- three-step thermal ALD process for TiSi2 with a TiCl4 dose, a SiHCl3 dose and a H2 dose, in that order, on Si/Ti-terminated C54-TiSi2(131) (cell axes a < b < c), doses: 10 Pa for 2 s then 100 Pa for 10 s then 100 Pa for 10 s, with 5 s purges: a mean-field microkinetic model on rev-vdW-DF2 (worse than guessing on published processes) (remark: this model missed its lab check; some by-products' volatility is assumed; etching; that may be false, as this functional puts deposition too far uphill) net Si GPC at 400 °C -5.3 atoms/nm², net Ti GPC at 400 °C -2.7 atoms/nm²